Computed values

Within PBE, CdS4TeZn4 (R3m) ((0001) in-plane biaxial strain of -1%) (remark: doubtful: the gap is so narrow that the bands may be crossed or inverted) is found to have a calculated minimum direct energy gap of 0.051 eV. Zn2As2O7 (C2/m) was studied in PBE, where its density equals 4.740 g/cm³, its average nearest-neighbor distance equals 1.775 angstrom, its lattice parameter a equals 6.776 angstrom, its lattice parameter b equals 8.612 angstrom, its cell parameter along the c axis equals 4.875 angstrom and its β angle of the conventional unit cell equals 104.8 degrees. As measured, RuO2 (P42/mnm) has a formation enthalpy of -72.8 kcal/mol (298 K). Within PBE, RuO2 (Fm-3m) (remark: doubtful: it includes the strain energy of another functional's geometry) is found to have a formation energy of -0.81 eV atom⁻¹. AlAsGaSb (P3m1) (ε = +3.6% along [1-100], all other strain components zero) was studied in PBE, where its strain energy per atom equals 9.539 meV per atom and its σ_uniaxial (tensile > 0) equals 3.155 GPa. Within r2SCAN, O6Si2Sn (C222) is found to have a conduction-band effective mass of 0.62 mₑ. Within SCAN, LiInTe2 (P3m1) (remark: doubtful: it includes the strain energy of another functional's geometry) is found to have a formation energy of -0.64 eV atom⁻¹. Within HSE06@PBE, Cd3In2GeO8 (Cm) (+2.25% biaxial strain in the (001) plane) is found to have a calculated minimum direct energy gap of 1.693 eV. BiLiO6W (Imma) was studied in PET-MAD-S 1.6+D3(BJ) (machine-learned potential), where its atomic volume equals 15.7 Å3/atom. Within LAK, an isolated sheet of Sb2Te3 is found to have a calculated band-gap energy of 0.86 eV. BiLi2O6P (P4/m) (6 GPa) was studied in PBE, where its atomic volume equals 10.4 Å3/atom. Within MACE-MPA-0 (machine-learned potential), Hf3TiO8 (P2/m) (-0.5% biaxial strain in the (100) plane) is found to have a strain energy per atom of 0.566 meV per atom and a mean in-plane stress (negative in compression) of -1.484 GPa. Within PET-MAD-S 1.6 (machine-learned potential), Si4Ge2CSn (P3m1) (P3m1 order with 23% unlike pairs) is found to have an energy measured from that of the P3m1 ordering with an unlike-pair fraction of 31% of -213.1 meV per atom. Within PET-MAD-S 1.6 (machine-learned potential), KAgGeF6 (F-43m) is found to have an atomic volume of 16.5 Å3/atom. Within PBEsol, CdSSe4 (Pmn21) is found to have a hole effective mass mh* harmonically averaged over directions of 0.543 mₑ. MgZn5O6 (Cm) (+1.6% biaxial strain in the (001) plane) was studied in PBE, where its hole effective mass mh* harmonically averaged over directions equals 0.548 mₑ, its strain energy per atom equals 3.202 meV per atom and its mean in-plane stress (negative in compression) equals 2.655 GPa. moganite (SiO2) (C2/c) (+2% uniaxial strain along [001]) was studied in Vashishta (force field), where its strain energy per atom equals 0.905 meV per atom and its σ_uniaxial (tensile > 0) equals 1.127 GPa. Hf3S8Ti (P2/m) (biaxially strained by +1.5% in the (001) plane, cell otherwise fixed) was studied in PBE+D3(BJ), where its average nearest-neighbor distance equals 2.505 angstrom, its shortest Hf–neighbor distance in the first coordination shell equals 2.535 angstrom and its d_max from Hf to its first coordination shell equals 2.544 angstrom. NbTaW2 (F-43m) (3 GPa) was studied in PET-OMAD-S (machine-learned potential) (remark: without LO-TO splitting), where its maximum zone-center phonon frequency (no LO-TO splitting) equals 233 cm⁻¹. AlBP2 (R3m) was studied in optB88-vdW, where its C33 equals 264.5 GPa, its C44 equals 61.86 GPa, its Poisson's ratio νH in the Hill approximation equals 0.215, its Vickers hardness predicted by an empirical model equals 10.69 GPa, its vL (polycrystal) equals 8.834 km/s and its vt (polycrystal) equals 5.322 km/s. ReS4W (P-6m2) was studied in PBEsol (remark: doubtful: it includes the strain energy of another functional's geometry), where its formation energy equals -0.69 eV atom⁻¹. Within PBE, CuFe5Pt2 (Cmmm) is found to have a density of states within about 0.2 eV of the Fermi energy of 0.817 states/eV per atom, a spin polarization ratio near the Fermi energy of -58.83 % and a maximum spin magnetic moment on a single atom of 2.793 Bohr magnetons. GeWS3Se (P3m1) was studied in rev-vdW-DF2, where its atomic volume equals 19.7 Å3/atom. Within PBE, Zn2SSe (P3m1) (-4.5% biaxial strain in the (0001) plane, other dimensions held) is found to have a minimum optical phonon frequency ω_min at the Γ point (imaginary modes negative) of 54.93 cm⁻¹ and an average ε∞ of 6.462. Within HSE06, C40 MoSi2 is found to have a calculated minimum direct energy gap of 1.109 eV.